c-[C(CH(CH2)2)CCHC(CH3)(O)CCH]* + O* → c-[C(CH(CH)(CH2))CCHC(CH3)(O)CCH]* + OH* on Ru(10-15) | harmonic transition-state theory on RPBE//rev-vdW-DF2 | log10 of the forward rate constant in s⁻¹ (200 °C, per site at unit coverages): -3.8 | log10 of the forward rate constant in s⁻¹ (300 °C, per site at unit coverages): -0.8 | log10 of the forward rate constant in s⁻¹ (400 °C, per site at unit coverages): 1.3 | log10 of the backward rate constant in s⁻¹ (300 °C, per site at unit coverages): -1.3